First-principles data

Compound	Space group	Functional	Colour parameter L*	CIELAB a*	CIELAB yellow-blue coordinate b*	C*ab
Sr2Cu3AgSb4	P-4m2	DFT-r2SCAN	69	-2	-7	8
tetragonal CoIrPt	I4mm	DFT-r2SCAN	88	1	0.00	1
monoclinic La2YZrAs4	P2/m	r²SCAN+rVV10	69	-1	2	3
tetragonal Sc10Ge4N3	I4/mmm	DFT-r2SCAN	69	-1	-1	1
tetragonal Fe2Rh3Pd	P4/mmm	DFT-r2SCAN	82	1	1	2
tetragonal Mg4Ir3Cu	I4/mmm	DFT-r2SCAN	83	0.00	6	6
monoclinic RhIrGe4	C2/c	DFT-r2SCAN	79	3	8	8
YPt2Zn3	P6/mmm	DFT-r2SCAN	80	6	13	14
orthorhombic ScRuSn	Cmcm	DFT-r2SCAN	77	-1	0.00	1
orthorhombic CaLa2Cu2Zn2Si4	Immm	DFT-r2SCAN	77	-1	2	3
CaLa2YAs4	P2/m	r²SCAN+rVV10	59	0.00	1	1
orthorhombic SrPdSn	Pnma	DFT-r2SCAN	72	4	-2	4
tetragonal Ba2Ir2Ga5	P4/mmm	DFT-r2SCAN	69	0.00	-3	3
trigonal Mg2PdAl6	P-3m1	DFT-r2SCAN	87	3	-2	4
tetragonal La2Ni3AlGe4	P-4m2	DFT-r2SCAN	73	1	-1	1
orthorhombic BaAg	Pnma	DFT-r2SCAN	78	2	5	6